{"compound": "orthorhombic ordered W0.6Mo0.4Si2", "space_group": "Fmmm, no. 69", "method": "PET-MAD-S 1.6 (machine-learned potential)", "Hill-averaged shear modulus G_H [GPa]": 176.6, "isotropic Young's modulus in the Voigt–Reuss–Hill (VRH) scheme [GPa]": 408.3, "Poisson's ratio (Hill)": 0.156, "longitudinal sound velocity v_l (polycrystalline) [km s⁻¹]": 7.131, "polycrystalline shear wave velocity [km s⁻¹]": 4.553, "Debye temperature from elastic wave velocities [K]": 628.6}
{"compound": "trigonal In4B2P3Sb3", "space_group": "P3m1, no. 156", "method": "PET-OMAD-S (machine-learned potential)", "Hill-averaged shear modulus G_H [GPa]": 28.02, "isotropic Young's modulus in the Voigt–Reuss–Hill (VRH) scheme [GPa]": 73.50, "elastic stiffness constant C11 [GPa]": 101.5, "elastic stiffness constant C12 [GPa]": 43.46, "elastic stiffness constant C13 [GPa]": 39.83, "elastic stiffness constant C33 [GPa]": 141.3}